Simulation summary

a-In–Ga–Zn–O with cation ratio In:Ga:Zn = 1:1:4, O atom (bonded to 2 In and 1 Zn; 3.18 Å from the defect) at an O vacancy holding one H (charge +1; as H on metal; the missing O was bonded to 4 Zn; nearest metals Zn at 1.9 Å, Zn at 2.1 Å, Zn at 2.4 Å, Zn at 2.8 Å and Zn at 2.9 Å); r²SCAN (remark: such values missed their lab check; a learned potential made the glass); ¹⁷O C_Q 5.17 MHz; asymmetry parameter of the nuclear quadrupole interaction 0.58
a-In–Ga–Zn–O with cation ratio In:Ga:Zn = 1:3:6, O atom (bonded to 2 Ga and 1 Zn; 2.89 Å from the defect) at an O vacancy holding one H (charge +1; as H on metal; the missing O was bonded to 2 Ga and 1 Zn; nearest metals Ga at 1.8 Å, Zn at 2.3 Å, Ga at 2.3 Å, Zn at 3.1 Å and Ga at 3.1 Å); LAK on r2SCAN geometries (remark: such values missed their lab check; a learned potential made the glass); ¹⁷O C_Q 5.09 MHz
amorphous oxide of In and Ga in the atomic ratio 1:1, O atom (bonded to 1 In and 2 Ga; 3.20 Å from the defect) at an O vacancy holding two H (charge 0; as two H on metals; the missing O was bonded to 1 In and 2 Ga; nearest metals Ga at 1.9 Å, Ga at 2.0 Å, In at 2.2 Å, In at 3.2 Å and Ga at 3.2 Å); HSE06 on r2SCAN geometries (remark: such values missed their lab check; a learned potential made the glass); ¹⁷O C_Q 4.60 MHz
amorphous InGaZnO4 quenched at 3 K/ps, O atom (bonded to 1 In, 2 Ga and 1 Zn; 3.00 Å from the defect) at interstitial H (charge +1; as a hydroxyl; nearest metals Ga at 2.5 Å, Ga at 2.5 Å, In at 2.7 Å, In at 2.7 Å and In at 3.0 Å); r²SCAN (remark: such values missed their lab check; a learned potential made the glass); ¹⁷O C_Q 3.38 MHz; asymmetry parameter of the nuclear quadrupole interaction 0.41
amorphous oxide of In and Zn in the atomic ratio 1:1, O atom (bonded to 3 In and 1 Zn at 1.94 to 2.19 Å), no defects, quench #3; LAK on r2SCAN geometries (remark: such values missed their lab check; a learned potential made the glass); ¹⁷O C_Q 2.13 MHz
In2O3 in the amorphous state, O atom (bonded to 3 In at 2.02 to 2.05 Å), no defects, quench #2; LAK on r2SCAN geometries (remark: such values missed their lab check; a learned potential made the glass); ¹⁷O C_Q 5.23 MHz
a-In–Ga–Zn–O with cation ratio In:Ga:Zn = 2:2:1, O atom (bonded to 1 In, 1 Ga and 2 Zn at 1.85 to 2.19 Å), no defects, quench #8; r²SCAN (remark: such values missed their lab check; a learned potential made the glass); ¹⁷O C_Q 3.01 MHz; asymmetry parameter of the nuclear quadrupole interaction 0.45
amorphous In-Ga-Zn oxide (In:Ga:Zn = 5:1:3), O atom (bonded to 3 In and 1 Zn; 3.17 Å from the defect) at an O vacancy holding one H (charge +1; as H on metal; the missing O was bonded to 3 In and 1 Zn; nearest metals In at 1.9 Å, In at 2.5 Å, In at 2.5 Å, Zn at 2.6 Å and In at 3.3 Å); r²SCAN (remark: such values missed their lab check; a learned potential made the glass; includes a lasting rearrangement of the glass); ¹⁷O C_Q 3.40 MHz; asymmetry parameter of the nuclear quadrupole interaction 0.11
amorphous Ga-Zn oxide (Ga:Zn = 1:1), O atom (bonded to 2 Ga and 1 Zn; 3.81 Å from the defect) at interstitial H (charge -1; as H on metal; nearest metals Zn at 1.6 Å, Zn at 1.9 Å, Ga at 2.2 Å, Ga at 3.0 Å and Ga at 3.1 Å); LAK on r2SCAN geometries (remark: such values missed their lab check; a learned potential made the glass; usually not the lowest form at this charge); ¹⁷O C_Q 4.47 MHz
amorphous oxide of Ga and Zn in the atomic ratio 1:2, O atom (bonded to 1 Ga and 3 Zn; 3.69 Å from the defect) at interstitial H (charge +1; as a hydroxyl; nearest metals Zn at 2.5 Å, Zn at 2.5 Å, Zn at 2.5 Å, Zn at 2.9 Å and Ga at 2.9 Å); LAK on r2SCAN geometries (remark: such values missed their lab check; a learned potential made the glass); ¹⁷O C_Q 3.02 MHz
amorphous In-Ga-Zn oxide (In:Ga:Zn = 2:1:1), O atom (bonded to 3 In and 1 Ga; 2.83 Å from the defect) at an O vacancy holding one H (charge -1; as H on metal; the missing O was bonded to 4 In; nearest metals In at 1.9 Å, In at 2.4 Å, In at 2.7 Å, In at 2.9 Å and In at 3.5 Å); HSE06 on r2SCAN geometries (remark: such values missed their lab check; a learned potential made the glass; it may ionize in a larger cell; metals trap two of the electrons, and in HSE06 such forms are almost never as stable as charge +1); ¹⁷O C_Q 2.58 MHz
a-In–Ga–Zn–O with cation ratio In:Ga:Zn = 10:1:1, O atom (bonded to 3 In and 1 Zn; 3.96 Å from the defect) at interstitial H (charge +1; as a hydroxyl; nearest metals In at 2.5 Å, In at 2.6 Å, In at 2.6 Å, In at 2.9 Å and In at 3.1 Å); LAK on r2SCAN geometries (remark: such values missed their lab check; a learned potential made the glass); ¹⁷O C_Q -1.37 MHz
amorphous In-Ga-Zn oxide (In:Ga:Zn = 5:1:6), O atom (bonded to 3 In at 2.07 to 2.20 Å), defect-free, quenched sample 2; LAK on r2SCAN geometries (remark: such values missed their lab check; a learned potential made the glass; the sign means little, as η is near 1); ¹⁷O C_Q -2.79 MHz
amorphous In-Ga-Zn oxide (In:Ga:Zn = 1:1:2), O atom (bonded to 2 In, 1 Ga and 1 Zn at 1.87 to 2.31 Å), defect-free, quenched sample 6; HSE06 on r2SCAN geometries (remark: such values missed their lab check; a learned potential made the glass); ¹⁷O C_Q 3.50 MHz
amorphous In-Ga oxide (In:Ga = 3:1), O atom (bonded to 3 In and 1 Ga at 1.84 to 2.28 Å), defect-free, quenched sample 3; r2SCAN with semicore states (remark: such values missed their lab check; a learned potential made the glass); ¹⁷O C_Q -3.00 MHz
amorphous In-Zn oxide (In:Zn = 1:3), O atom (neighbours Zn at 1.90 Å (which has 4 O), Zn at 1.95 Å (4 O), Zn at 2.13 Å (4 O), In at 2.15 Å (6 O); 2.44 Å from the defect) at interstitial H (charge -1; as H on metal; nearest metals Zn at 1.7 Å, Zn at 1.7 Å, Zn at 2.6 Å, Zn at 2.6 Å and Zn at 2.7 Å); LAK on r2SCAN geometries (remark: such values missed their lab check; a learned potential made the glass; usually not the lowest form at this charge); ¹⁷O C_Q -1.02 MHz; asymmetry parameter of the nuclear quadrupole interaction 0.50
amorphous oxide of In and Zn in the atomic ratio 1:2, O atom (bonded to 2 In and 2 Zn; 3.03 Å from the defect) at an O vacancy (charge 0; the missing O was bonded to 2 In and 2 Zn; nearest metals Zn at 1.7 Å, In at 1.8 Å, In at 2.1 Å, Zn at 2.9 Å and Zn at 3.5 Å); LAK on r2SCAN geometries (remark: such values missed their lab check; a learned potential made the glass; it may ionize in a larger cell); ¹⁷O C_Q 1.40 MHz
amorphous oxide of Ga and Zn in the atomic ratio 5:1, O atom (bonded to 2 Ga and 1 Zn; 2.50 Å from the defect) at an O vacancy holding one H (charge -1; as H on metal; the missing O was bonded to 2 Ga and 1 Zn; nearest metals Ga at 1.2 Å, Ga at 1.8 Å, Zn at 2.5 Å, Ga at 3.3 Å and Ga at 3.3 Å); HSE06 on r2SCAN geometries (remark: such values missed their lab check; a learned potential made the glass; metals trap two of the electrons, and in HSE06 such forms are almost never as stable as charge +1; the sign means little, as η is near 1); ¹⁷O C_Q 5.05 MHz
a-In–Ga–Zn–O with cation ratio In:Ga:Zn = 4:1:1, O atom (bonded to 3 In and 1 Ga; 2.73 Å from the defect) at an O vacancy (charge 0; the missing O was bonded to 3 In and 1 Ga; nearest metals Ga at 1.5 Å, In at 1.8 Å, In at 2.3 Å, In at 2.8 Å and In at 3.8 Å); LAK on r2SCAN geometries (remark: such values missed their lab check; a learned potential made the glass; the sign means little, as η is near 1); ¹⁷O C_Q -2.84 MHz
amorphous Ga2O3, O atom (bonded to 3 Ga; 3.72 Å from the defect) at an O vacancy (charge +2; the missing O was bonded to 3 Ga; nearest metals Ga at 2.4 Å, Ga at 2.4 Å, Ga at 3.0 Å, Ga at 3.2 Å and Ga at 3.5 Å); HSE06 on r2SCAN geometries (remark: such values missed their lab check; a learned potential made the glass; includes a lasting rearrangement of the glass); ¹⁷O C_Q 5.51 MHz
a-In–Ga–Zn–O with cation ratio In:Ga:Zn = 4:2:3, O atom (bonded to 3 In at 2.03 to 2.11 Å), no defects, quench #3; r2SCAN with semicore states (remark: such values missed their lab check; a learned potential made the glass); ¹⁷O C_Q 4.67 MHz
amorphous oxide of In and Ga in the atomic ratio 2:1, O atom (bonded to 1 In and 2 Ga; 3.68 Å from the defect) at interstitial H (charge +1; as a hydroxyl; nearest metals Ga at 2.5 Å, Ga at 2.6 Å, Ga at 2.6 Å, In at 2.8 Å and In at 2.9 Å); LAK on r2SCAN geometries (remark: such values missed their lab check; a learned potential made the glass); ¹⁷O C_Q 3.98 MHz
a-In–Ga–Zn–O with cation ratio In:Ga:Zn = 2:1:2, O atom (bonded to 3 In and 1 Zn at 1.97 to 2.35 Å), no defects, quench #3; LAK on r2SCAN geometries (remark: such values missed their lab check; a learned potential made the glass); ¹⁷O C_Q 2.63 MHz
amorphous In-Ga-Zn oxide (In:Ga:Zn = 2:3:1), O atom (bonded to 2 Ga and 1 Zn; 3.95 Å from the defect) at interstitial H (charge -1; as H on metal; nearest metals Ga at 1.6 Å, Zn at 1.7 Å, Ga at 2.5 Å, Ga at 3.0 Å and In at 3.0 Å); r²SCAN (remark: such values missed their lab check; a learned potential made the glass; usually not the lowest form at this charge; includes a lasting rearrangement of the glass); ¹⁷O C_Q 5.60 MHz; asymmetry parameter of the nuclear quadrupole interaction 0.57
amorphous In-Ga-Zn oxide (In:Ga:Zn = 1:3:2), O atom (bonded to 1 Ga and 2 Zn at 1.85 to 1.95 Å), defect-free, quenched sample 1; LAK on r2SCAN geometries (remark: such values missed their lab check; a learned potential made the glass); ¹⁷O C_Q 4.17 MHz
a-In–Ga–Zn–O with cation ratio In:Ga:Zn = 3:1:2, O atom (neighbours Zn at 1.86 Å (which has 4 O), Zn at 1.90 Å (4 O), In at 2.07 Å (5 O); 3.94 Å from the defect) at an O vacancy holding two H (charge 0; as two H on metals; the missing O was bonded to 1 In, 1 Ga and 2 Zn; nearest metals Zn at 1.9 Å, Ga at 1.9 Å, Zn at 2.2 Å, In at 2.8 Å and Ga at 3.4 Å); LAK on r2SCAN geometries (remark: such values missed their lab check; a learned potential made the glass); ¹⁷O C_Q 5.59 MHz; asymmetry parameter of the nuclear quadrupole interaction 0.08
a-In–Ga–Zn–O with cation ratio In:Ga:Zn = 3:1:1, O atom (bonded to 1 In and 2 Ga; 2.18 Å from the defect) at interstitial H (charge +1; as a hydroxyl; nearest metals In at 2.4 Å, In at 2.5 Å, In at 2.6 Å, Ga at 3.1 Å and In at 3.1 Å); LAK on r2SCAN geometries (remark: such values missed their lab check; a learned potential made the glass); ¹⁷O C_Q 3.57 MHz
a-In–Ga–Zn–O with cation ratio In:Ga:Zn = 2:1:3, O atom (bonded to 1 In and 3 Zn; 3.40 Å from the defect) at interstitial H (charge -1; as a hydroxyl; nearest metals Zn at 2.3 Å, Zn at 2.4 Å, Zn at 2.5 Å, In at 2.5 Å and Zn at 2.7 Å); HSE06 on r2SCAN geometries (remark: such values missed their lab check; a learned potential made the glass; it may ionize in a larger cell; metals trap two of the electrons, and in HSE06 such forms are almost never as stable as charge +1; includes a lasting rearrangement of the glass); ¹⁷O C_Q 3.62 MHz
amorphous oxide of In and Zn in the atomic ratio 5:1, O atom (bonded to 3 In and 1 Zn; 2.91 Å from the defect) at an O vacancy holding one H (charge +1; as H on metal; the missing O was bonded to 4 In; nearest metals In at 2.2 Å, In at 2.3 Å, In at 2.5 Å, In at 2.7 Å and Zn at 2.9 Å); HSE06 on r2SCAN geometries (remark: such values missed their lab check; a learned potential made the glass); ¹⁷O C_Q 5.37 MHz